| formula | case | theory | remark | infrared intensity (per cell, field normal to the surface) [km/mol] |
|---|---|---|---|---|
| α-cristobalite SiO2(101) with 4.9 single silanols per nm² | band of the C-C stretch of CH2 bonded to two C (mixed with the rock of CH2 bonded to two C; wag of CH2 bonded to two C; the highest in wavenumber of 4 such; one mode per cell) at the reacting site after the step O-H* + Ir(EtCp)(cod) → O-Ir(cod)* + EtCpH (cod = 1,5-cyclooctadiene), 1.6 nm² cell | rev-vdW-DF2 | not checked against measurements; the product may have lower forms | 0.9 |